Q: What does r2SCAN+rVV10 give for a surface Ni atom (bonded to 6 Al and 4 Ni, and to Sn of the adsorbate; 0.2 Å below the adsorbate-free surface's top heavy atom) beside intact adsorbed SnCl4 on clean (110)-oriented NiAl surface (adsorbed at an areal density of 1.08/nm²) (remark: partly dissociated, with a bond stretched by over 18%; at best metastable, as a reacted form is lower)?
A: The distance from Ni to its nearest bonded Al neighbour is 2.40 Å, the maximum Ni–Al bond length is 2.50 Å, the Ni-Ni bond length (min) is 2.75 Å, the d_max(Ni–Ni) is 2.93 Å and the Ni–Sn bond length to the adsorbate is 2.61 Å.